Simulation summary

In (Im-3m), (110) surface, 13.2 Å film by r²SCAN => specific surface energy 0.37 J m-2 [experiment: In (phase not stated): mean surface energy 0.674 J/m² (high temperature, printed temperature unit doubtful)]
LaRhGe$_3$(100) (I4mm), 6.7 Å thick film by PBE => specific surface energy 0.93 J m-2
orthorhombic CsPbBr$_3$(010), 4.5 Å thick film by PBEsol => specific surface energy 0.13 J m-2
ordered Cd$_{0.8}$Hg$_{0.2}$Te(11$\bar{2}$0) (R3m), 6.9 Å thick film by PW91 (remark: doubtful: it includes the strain energy of another functional's geometry) => specific surface energy 0.26 J m-2
IrCu (P-6m2), (11-20) surface, 6.6 Å film by MACE-MPA-0 (machine-learned potential) => specific surface energy 2.12 J m-2
ordered Mg$_{0.5}$Zn$_{0.5}$O(11$\bar{2}$0) (R$\bar{3}$m), 7.6 Å thick film by PBE+D3(BJ) (remark: doubtful: it includes the strain energy of another functional's geometry) => specific surface energy 2.46 J m-2
zincblende GaN(110), 4.8 Å thick film by PBE => specific surface energy 1.78 J m-2
4H-Ag(0001), 4.7 Å thick film by PBEsol (remark: doubtful: the k-mesh, or the interpolation on it, may be too coarse) => specific surface energy 1.00 J m-2 [experiment: Ag (Fm-3m): mean surface energy 1.14 J/m² (crystal-vapor)]
ordered LaGa$_{0.5}$Al$_{0.5}$O$_3$(100) (I4/m), 5.4 Å thick film by revPBE+D3(BJ) (remark: doubtful: it includes the strain energy of another functional's geometry) => specific surface energy 1.53 J m-2
WMoSi4 (Cmmm), (010) surface, 7.8 Å film by SevenNet-l3i5 (machine-learned potential) => specific surface energy 1.75 J m-2
heazlewoodite (Ni$_3$S$_2$), (10$\bar{1}$1) surface, 12.0 Å thick film by PBEsol => specific surface energy 0.90 J m-2
ordered Sn$_{0.5}$Si$_{0.5}$C(11$\bar{2}$0) (P3m1), 6.7 Å thick film by PET-OMAD-S (machine-learned potential) => specific surface energy 1.75 J m-2
ordered Mg$_{0.5}$Cd$_{0.5}$S(11$\bar{2}$0) (P3m1), 8.2 Å thick film by WC (remark: doubtful: it includes the strain energy of another functional's geometry) => specific surface energy 0.47 J m-2
LiSbSe$_2$(010) (Cm), 5.6 Å thick film by LDA => specific surface energy 0.26 J m-2
TiVSi$_4$(001) (P2/c), 8.1 Å thick film by r²SCAN (remark: doubtful: it includes the strain energy of another functional's geometry) => specific surface energy 2.39 J m-2
ordered Hf$_{0.5}$Zr$_{0.5}$C(110) (P4/mmm), 9.3 Å thick film by PBEsol => specific surface energy 1.92 J m-2
HfSnO4 (Cmmm), (010) surface, 13.8 Å film by PET-OMat-S (machine-learned potential) => specific surface energy 1.10 J m-2
orthorhombic InS(001), 5.9 Å thick film by PBE => specific surface energy 0.57 J m-2
Co$_6$Pd(100) (C2/m), 3.9 Å thick film by PET-OMat-S (machine-learned potential) => specific surface energy 2.56 J m-2
ordered W$_{0.5}$Mo$_{0.5}$N(11$\bar{2}$0) (P3m1), 5.8 Å thick film by PBE (remark: doubtful: it includes the strain energy of another functional's geometry) => specific surface energy 1.34 J m-2
NbWGeSi3 (Amm2), (010) surface, 9.2 Å film by optB88-vdW (remark: doubtful: it includes the strain energy of another functional's geometry) => specific surface energy 2.08 J m-2
anti-CdI2-type Ag$_2$O(10$\bar{1}$1), 12.1 Å thick film by MACE-MPA-0 (machine-learned potential) => specific surface energy 0.58 J m-2
α-Ga2O3 (R-3c), (0001) surface, 4.5 Å film by PW91 (remark: doubtful: it includes the strain energy of another functional's geometry) => specific surface energy 1.24 J m-2
InAlNSb(11$\bar{2}$0) (P3m1), 5.8 Å thick film by WC => specific surface energy 0.48 J m-2
PbSnS$_2$(110) (Pmc2$_1$), 14.8 Å thick film by MACE-MPA-0 (machine-learned potential) => specific surface energy 0.21 J m-2
Si3C (R3m), (11-20) surface, 8.2 Å film by WC => specific surface energy 1.09 J m-2
xenotime-type LuPO$_4$(110), 9.6 Å thick film by PBEsol => specific surface energy 1.00 J m-2
RbFe2Bi2 (I4/mmm), (101) surface, 7.0 Å film by PBEsol => specific surface energy 0.66 J m-2
Au$_3$In(100) (Pmmn), 9.4 Å thick film by LDA => specific surface energy 0.98 J m-2
ordered Zr$_{0.5}$Ti$_{0.5}$GeSi(100) (C2), 8.7 Å thick film by r²SCAN (remark: doubtful: it includes the strain energy of another functional's geometry) => specific surface energy 1.49 J m-2
fcc Cu(111), 10.5 Å thick film by SevenNet-0 (machine-learned potential) => specific surface energy 1.30 J m-2 [experiment: Cu (Fm-3m): mean surface energy 1.67 J/m²]
RuCoNiCu(100) (I$\bar{4}$m2), 5.3 Å thick film by PBE (remark: doubtful: it includes the strain energy of another functional's geometry) => specific surface energy 2.34 J m-2